DFT results

According to MS2, PbSnSi6C4Ge4 in Amm2, No. 38 (remark: doubtful: it includes the strain energy of another functional's geometry) has an energy of mixing from SnSi3C2Ge2 and PbSi3C2Ge2 in the Fmm2 structure of 1.131 meV/atom.